First-principles data

Formula  Symmetry  Theory  Result
MoRaF5  P2_12_12_1  r2SCAN+U  absolute local spin moment on Mo including SOC 1.69 μB
NiCoHf2  Amm2  r2SCAN  second-order elastic constant C44 11.4 GPa; second-order elastic constant C55 68.7 GPa; second-order elastic constant C66 84.1 GPa
PtRh8  I4/mmm  r2SCAN  abs. cross section per particle volume (small sphere in water, 400–700 nm) 6.4 μm²/μm³; abs. cross section per particle volume (small sphere in water, 700–1350 nm) 1.4 μm²/μm³
Sr2SbI  R-3m  r2SCAN+rVV10 shifted to the HSE06 gap  n_o(589 nm) 3.05; refractive index for 589 nm light polarised parallel to the c-axis 2.79
CsYSe4  P4/nbm  r2SCAN+rVV10  main component V_zz of the EFG tensor at Cs -10.2 ×10²¹ V/m²; asymmetry parameter η of the Cs EFG tensor 0.00; magnitude of C_Q(Cs) 0.848 MHz; highest pure quadrupole resonance frequency of cesium 0.182 MHz; main component V_zz of the EFG tensor at Y 1.84 ×10²¹ V/m²; asymmetry parameter η of the Y EFG tensor 0.00
Zn6PdBa  P4/mmm  r2SCAN  unscreened plasma energy of the conduction electrons 5.20 eV; smallest principal Drude plasma energy ħω_p 4.18 eV; lowest plasmon frequency 10.56 eV; localized surface plasmon resonance quality factor −ε_1/ε_2 at 633 nm 1.2; absorptance averaged over the solar spectrum in the opaque limit 26 %; luminous transmittance T_lum for a 10 nm thin film 27 %
C24H32Br6N4Pb  P-1  r2SCAN+rVV10  main component V_zz of the EFG tensor at Pb 13.2 ×10²¹ V/m²; asymmetry parameter η of the Pb EFG tensor 0.23
TlLa3  Pm-3m  r2SCAN  imaginary part of the dielectric constant due to interband transitions at 3 eV 8.5; imaginary part of the dielectric constant due to interband transitions at 5 eV 7.2
PuCaBr6  R-3  r2SCAN+rVV10  effective mass of electrons in the (001) plane 26 m_e; c-axis electron effective mass 7.7 m_e
In3Ni8Ca  R3m  r2SCAN  Ca 3d projected DOS at the Fermi level (states/eV per Ca atom) 0.21; Ni 3d projected DOS at the Fermi level (states/eV per Ni atom) 0.92; In 5s projected DOS at the Fermi level (states/eV per In atom) 0.23; In 5p projected DOS at the Fermi level (states/eV per In atom) 0.19
C5H7BrO2Pd  P-1  r2SCAN+rVV10  second-order elastic constant C45 2.0 GPa; second-order elastic constant C46 -1.2 GPa; second-order elastic constant C56 -0.5 GPa
Sr2RhIrO6  C2/m  r2SCAN  Sr 4d projected DOS at the Fermi level (states/eV per Sr atom) 0.013; Rh 4d projected DOS at the Fermi level (states/eV per Rh atom) 0.81; Ir 5d projected DOS at the Fermi level (states/eV per Ir atom) 0.33; O 2p projected DOS at the Fermi level (states/eV per O atom) 0.15